1. reaction WCl5(g) + 2 SiCl4(g) + 13/2 H2(g) → WSi2(s) + 13 HCl(g): RPBE//rev-vdW-DF2 (remark: this method missed its lab check, putting depositions too far uphill) electronic reaction energy 5.11 eV, reaction free energy with each gas at 1 bar (200 °C) 2.56 eV, reaction free energy with each gas at 1 bar (300 °C) 2.03 eV, reaction free energy with each gas at 1 bar (400 °C) 1.50 eV
2. dried a-SiO₂ with strained, exposed Si sites and 1.4 free OH/nm², reaction Mo(CO)6 → Mo(CO)5* + CO, A = 1.45 nm² per cell: r2SCAN+rVV10 (remark: one patch of a glass that a learned potential made; the slab has a lower form) Bader charge of the reacting O atom at the transition state -1.46 e, Bader charge of the reacting Mo atom at the transition state 1.42 e, Bader charge of the reacting C atom at the transition state 1.11 e